Computed values

When Ti₂PaLi₂S₆ (C2/m) is calculated with DFT-r2SCAN, the average atomic basin volume of lithium from Bader analysis is 3.8 Å^3, the average atomic basin volume of protactinium from Bader analysis is 18.4 Å^3, the average atomic basin volume of titanium from Bader analysis is 10.1 Å^3 and the average atomic basin volume of sulfur from Bader analysis is 28.0 Å^3.
When MgNiIrAl (F-43m) is calculated with DFT-r2SCAN, the average atomic basin volume of magnesium from Bader analysis is 4.7 Å^3, the average atomic basin volume of nickel from Bader analysis is 15.3 Å^3, the average atomic basin volume of iridium from Bader analysis is 27.6 Å^3 and the average atomic basin volume of aluminum from Bader analysis is 5.7 Å^3.
When Cu₄CaGe (F-43m) is calculated with DFT-r2SCAN, the average atomic basin volume of calcium from Bader analysis is 11.8 Å^3, the average atomic basin volume of copper from Bader analysis is 13.8 Å^3 and the average atomic basin volume of germanium from Bader analysis is 20.9 Å^3.
We ran DFT-r2SCAN on W₂Sr₃N₆ (I4/mmm) and found that its average atomic basin volume of strontium from Bader analysis is 16.5 Å^3, its average atomic basin volume of tungsten from Bader analysis is 11.5 Å^3 and its average atomic basin volume of nitrogen from Bader analysis is 15.2 Å^3.
We ran DFT-r2SCAN on Y4NS2 (R-3m) and found that its average atomic basin volume of yttrium from Bader analysis is 18.6 Å^3, its average atomic basin volume of nitrogen from Bader analysis is 17.7 Å^3 and its average atomic basin volume of sulfur from Bader analysis is 25.6 Å^3.
When EuLiSiO₄ (P2₁/c) is calculated with DFT-r2SCAN, the average atomic basin volume of lithium from Bader analysis is 3.2 Å^3, the average atomic basin volume of europium from Bader analysis is 15.2 Å^3, the average atomic basin volume of silicon from Bader analysis is 2.8 Å^3 and the average atomic basin volume of oxygen from Bader analysis is 16.3 Å^3.
We ran DFT-r2SCAN on Ti₂GaS₄ (Fd-3m) and found that its average atomic basin volume of gallium from Bader analysis is 13.1 Å^3, its average atomic basin volume of titanium from Bader analysis is 10.0 Å^3 and its average atomic basin volume of sulfur from Bader analysis is 24.7 Å^3.
We ran DFT-r2SCAN on La3Ru2Pd (P4/mmm) and found that its average atomic basin volume of lanthanum from Bader analysis is 21.0 Å^3, its average atomic basin volume of ruthenium from Bader analysis is 24.8 Å^3 and its average atomic basin volume of palladium from Bader analysis is 25.6 Å^3.
We ran DFT-r2SCAN on Nb₃C₂As (P6₃/mmc) and found that its average atomic basin volume of niobium from Bader analysis is 12.0 Å^3, its average atomic basin volume of carbon from Bader analysis is 11.8 Å^3 and its average atomic basin volume of arsenic from Bader analysis is 20.0 Å^3.
When PtSc (Cmcm) is calculated with DFT-r2SCAN, the average atomic basin volume of scandium from Bader analysis is 10.6 Å^3 and the average atomic basin volume of platinum from Bader analysis is 26.6 Å^3.
When AgRuO3 (R-3c) is calculated with DFT-r2SCAN, the average atomic basin volume of silver from Bader analysis is 17.5 Å^3, the average atomic basin volume of ruthenium from Bader analysis is 10.1 Å^3 and the average atomic basin volume of oxygen from Bader analysis is 12.0 Å^3.
When RuFe₃ (Pmmn) is calculated with DFT-r2SCAN, the average atomic basin volume of iron from Bader analysis is 11.2 Å^3 and the average atomic basin volume of ruthenium from Bader analysis is 16.4 Å^3.
We ran r²SCAN+U on K₂Co₃(SO₄)₃(OH)₂·2H₂O (Cmc2₁) and found that its average atomic basin volume of potassium from Bader analysis is 20.0 Å^3, its average atomic basin volume of cobalt from Bader analysis is 9.5 Å^3, its average atomic basin volume of hydrogen from Bader analysis is 1.9 Å^3, its average atomic basin volume of sulfur from Bader analysis is 3.4 Å^3 and its average atomic basin volume of oxygen from Bader analysis is 14.9 Å^3.
We ran r²SCAN+U on LiMn₂P₃O₁₂ (P-1) and found that its average atomic basin volume of lithium from Bader analysis is 3.2 Å^3, its average atomic basin volume of manganese from Bader analysis is 6.5 Å^3, its average atomic basin volume of phosphorus from Bader analysis is 2.8 Å^3 and its average atomic basin volume of oxygen from Bader analysis is 14.6 Å^3.
When InRuNiSc (Pmmm) is calculated with DFT-r2SCAN, the average atomic basin volume of scandium from Bader analysis is 10.0 Å^3, the average atomic basin volume of nickel from Bader analysis is 15.7 Å^3, the average atomic basin volume of ruthenium from Bader analysis is 20.1 Å^3 and the average atomic basin volume of indium from Bader analysis is 16.9 Å^3.
When NiPd4Ag (P4/mmm) is calculated with DFT-r2SCAN, the average atomic basin volume of nickel from Bader analysis is 10.5 Å^3, the average atomic basin volume of palladium from Bader analysis is 15.5 Å^3 and the average atomic basin volume of silver from Bader analysis is 15.4 Å^3.
When Ti₅O₂ (C2/c) is calculated with DFT-r2SCAN, the average atomic basin volume of titanium from Bader analysis is 14.3 Å^3 and the average atomic basin volume of oxygen from Bader analysis is 9.5 Å^3.
We ran DFT-r2SCAN on SnHf₂Sc (Cmcm) and found that its average atomic basin volume of scandium from Bader analysis is 13.6 Å^3, its average atomic basin volume of hafnium from Bader analysis is 20.8 Å^3 and its average atomic basin volume of tin from Bader analysis is 38.2 Å^3.
We ran r²SCAN+U+rVV10 on CuAgLiBr₄ (Imma) and found that its average atomic basin volume of lithium from Bader analysis is 3.8 Å^3, its average atomic basin volume of silver from Bader analysis is 20.1 Å^3, its average atomic basin volume of copper from Bader analysis is 12.3 Å^3 and its average atomic basin volume of bromine from Bader analysis is 31.4 Å^3.
We ran DFT-r2SCAN on Al₉PtBa (P6₃/mmc) and found that its average atomic basin volume of barium from Bader analysis is 26.1 Å^3, its average atomic basin volume of platinum from Bader analysis is 38.5 Å^3 and its average atomic basin volume of aluminum from Bader analysis is 16.3 Å^3.
When Cr5O8 (C2/m) is calculated with r²SCAN+U, the average atomic basin volume of chromium from Bader analysis is 7.4 Å^3 and the average atomic basin volume of oxygen from Bader analysis is 11.3 Å^3.
When Bi4MgO9 (P2/c) is calculated with DFT-r2SCAN, the average atomic basin volume of bismuth from Bader analysis is 16.2 Å^3, the average atomic basin volume of magnesium from Bader analysis is 5.3 Å^3 and the average atomic basin volume of oxygen from Bader analysis is 14.3 Å^3.
We ran r²SCAN+U+rVV10 on RbAgMnCl4 (P21/m) and found that its average atomic basin volume of rubidium from Bader analysis is 28.0 Å^3, its average atomic basin volume of silver from Bader analysis is 20.6 Å^3, its average atomic basin volume of manganese from Bader analysis is 13.1 Å^3 and its average atomic basin volume of chlorine from Bader analysis is 31.2 Å^3.
We ran r²SCAN+rVV10 on Bi₂SbAs (R-3m) and found that its average atomic basin volume of bismuth from Bader analysis is 28.1 Å^3, its average atomic basin volume of antimony from Bader analysis is 32.5 Å^3 and its average atomic basin volume of arsenic from Bader analysis is 27.2 Å^3.
When RhSm₃ (Pnma) is calculated with DFT-r2SCAN, the average atomic basin volume of samarium from Bader analysis is 27.2 Å^3 and the average atomic basin volume of rhodium from Bader analysis is 32.2 Å^3.
When Zn2MnS3 (Cc) is calculated with DFT-r2SCAN, the average atomic basin volume of zinc from Bader analysis is 13.2 Å^3, the average atomic basin volume of manganese from Bader analysis is 13.9 Å^3 and the average atomic basin volume of sulfur from Bader analysis is 27.0 Å^3.
We ran DFT-r2SCAN on Zn₂RhTi (F-43m) and found that its average atomic basin volume of titanium from Bader analysis is 10.0 Å^3, its average atomic basin volume of rhodium from Bader analysis is 20.0 Å^3 and its average atomic basin volume of zinc from Bader analysis is 13.3 Å^3.
We ran DFT-r2SCAN on Ga₂In₄Ag (Cc) and found that its average atomic basin volume of silver from Bader analysis is 22.6 Å^3, its average atomic basin volume of indium from Bader analysis is 25.4 Å^3 and its average atomic basin volume of gallium from Bader analysis is 21.5 Å^3.
When Ir₃Fe (I4/mmm) is calculated with DFT-r2SCAN, the average atomic basin volume of iron from Bader analysis is 9.1 Å^3 and the average atomic basin volume of iridium from Bader analysis is 15.4 Å^3.
We ran DFT-r2SCAN on Cu₃Ni (P-6m2) and found that its average atomic basin volume of nickel from Bader analysis is 11.2 Å^3 and its average atomic basin volume of copper from Bader analysis is 11.1 Å^3.
We ran DFT-r2SCAN on Y₄CTe₂S (P2/m) and found that its average atomic basin volume of yttrium from Bader analysis is 15.9 Å^3, its average atomic basin volume of carbon from Bader analysis is 23.2 Å^3, its average atomic basin volume of tellurium from Bader analysis is 38.1 Å^3 and its average atomic basin volume of sulfur from Bader analysis is 27.7 Å^3.
When C₁₅H₁₇N₅O₂ (P-1) is calculated with r²SCAN+rVV10, the average atomic basin volume of carbon from Bader analysis is 9.0 Å^3, the average atomic basin volume of hydrogen from Bader analysis is 6.6 Å^3, the average atomic basin volume of oxygen from Bader analysis is 15.1 Å^3 and the average atomic basin volume of nitrogen from Bader analysis is 12.9 Å^3.